crystal, functional, remark, result
HfGeO4(001)/ScAlCO(01-12), r2SCAN+rVV10 with HSE06 band edges, -, valence band offset Ev(film) − Ev(substrate) -4.41 eV; conduction band offset Ec(film) − Ec(substrate) 0.665 eV
"cubic ZnS(110)/RbH(100), coincidence cell 3", r2SCAN+rVV10, -, work of separation 0.502 J/m^2; shortest interatomic distance across the interface 1.58 angstrom; interface dipole 1.81 eV
I-42d AgAlS2(101) on Ia-3d Y3Al5O12(110), r2SCAN+rVV10 with HSE06 band edges, -, valence band offset Ev(film) − Ev(substrate) 2.29 eV; conduction band offset Ec(film) − Ec(substrate) -0.764 eV
Fm-3m Co2FeAl(111) on R-3c Al2O3(0001), r2SCAN+rVV10 with HSE06 band edges, this method failed a lab check: a barrier's change between two metals on one substrate, n-type Schottky barrier height 4.46 eV; p-type Schottky barrier height 3.74 eV